isolated system of one neutral lithium atom and one neutral bismuth atom, lowest state found, referenced to the free atoms; scalar-relativistic PBE0 (remark: not checked against measurements); interaction energy at a separation of 0.4 Å: 812.9 eV; interaction energy at a separation of 0.45 Å: 591.5 eV; interaction energy at a separation of 0.5 Å: 441.7 eV; interaction energy at a separation of 0.6 Å: 262.4 eV
isolated system of one neutral zirconium atom and one neutral antimony atom, lowest state found, referenced to the free atoms; scalar-relativistic Hartree-Fock (remark: not checked against measurements); interaction energy at a separation of 0.35 Å: 8144.1 eV; interaction energy at a separation of 0.4 Å: 5591.4 eV; interaction energy at a separation of 0.45 Å: 3990.9 eV; interaction energy at a separation of 0.5 Å: 2954.7 eV; interaction energy at a separation of 0.6 Å: 1716.4 eV; interaction energy at a separation of 0.7 Å: 1017.7 eV
isolated system of one neutral cesium atom and one neutral iridium atom, lowest state found, referenced to the free atoms; scalar-relativistic MP2 (remark: not checked against measurements; less sure, as one determinant describes the pair poorly); interaction energy at a separation of 0.6 Å: 2498.2 eV; interaction energy at a separation of 0.7 Å: 1443.6 eV; interaction energy at a separation of 0.8 Å: 864.8 eV
isolated system of one neutral oxygen atom and one neutral chromium atom, lowest state found, referenced to the free atoms; scalar-relativistic CCSD(T) (remark: not checked against measurements); interaction energy at a separation of 0.9 Å: 35.38 eV; interaction energy at a separation of 1 Å: 19.12 eV; interaction energy at a separation of 1.1 Å: 8.764 eV; interaction energy at a separation of 1.2 Å: 2.507 eV; interaction energy at a separation of 1.3 Å: -1.098 eV; interaction energy at a separation of 1.4 Å: -3.083 eV
an isolated pair of neutral P and Ni atoms, lowest electronic state found, relative to the separate atoms; scalar-relativistic MP2 (remark: not checked against measurements); interaction energy at a separation of 0.5 Å: 813.3 eV; interaction energy at a separation of 0.6 Å: 470.4 eV; interaction energy at a separation of 0.7 Å: 270.3 eV; interaction energy at a separation of 0.8 Å: 151.6 eV; interaction energy at a separation of 0.9 Å: 86.72 eV; interaction energy at a separation of 1 Å: 50.83 eV
an isolated pair of neutral Mn and Rb atoms, lowest electronic state found, relative to the separate atoms; scalar-relativistic MP2 (remark: not checked against measurements); interaction energy at a separation of 1.4 Å: 21.40 eV; interaction energy at a separation of 1.8 Å: 6.104 eV; interaction energy at a separation of 2.6 Å: 1.359 eV; interaction energy at a separation of 2.8 Å: 0.791 eV; interaction energy at a separation of 3 Å: 0.414 eV; interaction energy at a separation of 3.25 Å: 0.139 eV
isolated system of one neutral lutetium atom and one neutral osmium atom, lowest state found, referenced to the free atoms; scalar-relativistic LDA (remark: not checked against measurements); interaction energy at a separation of 1 Å: 255.2 eV
isolated system of one neutral arsenic atom and one neutral hafnium atom, lowest state found, referenced to the free atoms; scalar-relativistic r²SCAN (remark: not checked against measurements; lacks spin-orbit coupling, which matters here); interaction energy at a separation of 1.6 Å: 11.04 eV; interaction energy at a separation of 1.8 Å: 1.867 eV; interaction energy at a separation of 2 Å: -2.103 eV; interaction energy at a separation of 2.2 Å: -3.376 eV
isolated system of one neutral indium atom and one neutral xenon atom, lowest state found, referenced to the free atoms; scalar-relativistic r²SCAN (remark: not checked against measurements); interaction energy at a separation of 1.4 Å: 62.65 eV; interaction energy at a separation of 1.5 Å: 44.09 eV; interaction energy at a separation of 1.6 Å: 31.33 eV; interaction energy at a separation of 1.8 Å: 16.05 eV; interaction energy at a separation of 2 Å: 8.295 eV; interaction energy at a separation of 2.2 Å: 4.290 eV
an isolated pair of neutral Pd and Ta atoms, lowest electronic state found, relative to the separate atoms; scalar-relativistic ωB97M-V (remark: not checked against measurements; lacks spin-orbit coupling, which matters here); interaction energy at a separation of 1.8 Å: 2.169 eV; interaction energy at a separation of 2 Å: -0.752 eV; interaction energy at a separation of 2.2 Å: -1.688 eV
isolated system of one neutral strontium atom and one neutral yttrium atom, lowest state found, referenced to the free atoms; scalar-relativistic LDA (remark: not checked against measurements); interaction energy at a separation of 2.2 Å: 1.978 eV; interaction energy at a separation of 2.4 Å: 0.772 eV; interaction energy at a separation of 2.6 Å: 0.145 eV; interaction energy at a separation of 2.8 Å: -0.267 eV; interaction energy at a separation of 3 Å: -0.503 eV
isolated system of one neutral iron atom and one neutral molybdenum atom, lowest state found, referenced to the free atoms; scalar-relativistic Hartree-Fock (remark: not checked against measurements); interaction energy at a separation of 0.6 Å: 986.8 eV; interaction energy at a separation of 0.7 Å: 533.8 eV; interaction energy at a separation of 0.8 Å: 296.9 eV; interaction energy at a separation of 0.9 Å: 172.9 eV; interaction energy at a separation of 1 Å: 104.8 eV; interaction energy at a separation of 1.1 Å: 65.42 eV
isolated system of one neutral oxygen atom and one neutral selenium atom, lowest state found, referenced to the free atoms; scalar-relativistic MP2 (remark: not checked against measurements); interaction energy at a separation of 1 Å: 33.97 eV; interaction energy at a separation of 1.1 Å: 16.16 eV; interaction energy at a separation of 1.2 Å: 5.920 eV; interaction energy at a separation of 1.3 Å: 0.200 eV; interaction energy at a separation of 1.4 Å: -2.831 eV; interaction energy at a separation of 1.5 Å: -4.273 eV
isolated system of one neutral aluminum atom and one neutral silver atom, lowest state found, referenced to the free atoms; scalar-relativistic ωB97M-V (remark: not checked against measurements); interaction energy at a separation of 0.5 Å: 1157.6 eV; interaction energy at a separation of 0.6 Å: 660.4 eV; interaction energy at a separation of 0.7 Å: 402.9 eV; interaction energy at a separation of 0.8 Å: 256.3 eV; interaction energy at a separation of 0.9 Å: 162.9 eV; interaction energy at a separation of 1 Å: 101.6 eV
isolated system of one neutral tantalum atom and one neutral bismuth atom, lowest state found, referenced to the free atoms; scalar-relativistic PBE0 (remark: not checked against measurements; lacks spin-orbit coupling, which matters here); interaction energy at a separation of 2 Å: 2.909 eV; interaction energy at a separation of 2.2 Å: -0.891 eV; interaction energy at a separation of 2.4 Å: -2.242 eV
an isolated pair of neutral Ni and Ge atoms, lowest electronic state found, relative to the separate atoms; scalar-relativistic Hartree-Fock (remark: not checked against measurements); interaction energy at a separation of 0.25 Å: 9279.0 eV; interaction energy at a separation of 0.3 Å: 6062.8 eV; interaction energy at a separation of 0.35 Å: 4103.0 eV; interaction energy at a separation of 0.4 Å: 2760.0 eV; interaction energy at a separation of 0.45 Å: 1918.8 eV; interaction energy at a separation of 0.5 Å: 1380.8 eV
an isolated pair of neutral Tc and W atoms, lowest electronic state found, relative to the separate atoms; scalar-relativistic MP2 (remark: not checked against measurements; lacks spin-orbit coupling, which matters here; far from CCSD(T), as second order isn't enough); interaction energy at a separation of 1.4 Å: 17.77 eV; interaction energy at a separation of 1.5 Å: 6.091 eV; interaction energy at a separation of 1.6 Å: -2.825 eV
isolated system of one neutral hydrogen atom and one neutral zinc atom, lowest state found, referenced to the free atoms; scalar-relativistic MP2 (remark: not checked against measurements); interaction energy at a separation of 0.05 Å: 5921.0 eV; interaction energy at a separation of 0.07 Å: 3725.7 eV; interaction energy at a separation of 0.1 Å: 2194.0 eV; interaction energy at a separation of 0.125 Å: 1540.5 eV; interaction energy at a separation of 0.15 Å: 1132.9 eV; interaction energy at a separation of 0.2 Å: 660.6 eV
isolated system of one neutral hydrogen atom and one neutral antimony atom, lowest state found, referenced to the free atoms; scalar-relativistic ωB97M-V (remark: not checked against measurements); interaction energy at a separation of 0.25 Å: 675.1 eV; interaction energy at a separation of 0.3 Å: 456.3 eV; interaction energy at a separation of 0.35 Å: 315.8 eV; interaction energy at a separation of 0.4 Å: 223.7 eV; interaction energy at a separation of 0.45 Å: 162.4 eV; interaction energy at a separation of 0.5 Å: 120.7 eV
an isolated pair of neutral Be and Ga atoms, lowest electronic state found, relative to the separate atoms; scalar-relativistic Hartree-Fock (remark: not checked against measurements); interaction energy at a separation of 1.4 Å: 6.410 eV; interaction energy at a separation of 1.5 Å: 4.333 eV; interaction energy at a separation of 1.6 Å: 2.878 eV; interaction energy at a separation of 1.8 Å: 1.272 eV; interaction energy at a separation of 2 Å: 0.346 eV; interaction energy at a separation of 2.2 Å: -0.066 eV
isolated system of one neutral neon atom and one neutral lanthanum atom, lowest state found, referenced to the free atoms; scalar-relativistic LDA (remark: not checked against measurements); interaction energy at a separation of 3 Å: -0.008 eV
isolated system of one neutral zinc atom and one neutral mercury atom, lowest state found, referenced to the free atoms; scalar-relativistic PBE0 (remark: not checked against measurements); interaction energy at a separation of 2.4 Å: 0.525 eV; interaction energy at a separation of 2.6 Å: 0.199 eV; interaction energy at a separation of 2.8 Å: 0.054 eV
an isolated pair of neutral C and Cs atoms, lowest electronic state found, relative to the separate atoms; scalar-relativistic PBE0 (remark: not checked against measurements); interaction energy at a separation of 0.45 Å: 945.2 eV; interaction energy at a separation of 0.5 Å: 705.9 eV; interaction energy at a separation of 0.6 Å: 407.7 eV; interaction energy at a separation of 0.7 Å: 249.5 eV; interaction energy at a separation of 0.8 Å: 160.7 eV; interaction energy at a separation of 0.9 Å: 106.2 eV
isolated system of one neutral sodium atom and one neutral zinc atom, lowest state found, referenced to the free atoms; scalar-relativistic ωB97M-V (remark: not checked against measurements); interaction energy at a separation of 0.45 Å: 893.6 eV; interaction energy at a separation of 0.5 Å: 657.0 eV; interaction energy at a separation of 0.6 Å: 378.1 eV; interaction energy at a separation of 0.7 Å: 232.6 eV; interaction energy at a separation of 0.8 Å: 143.9 eV; interaction energy at a separation of 0.9 Å: 87.75 eV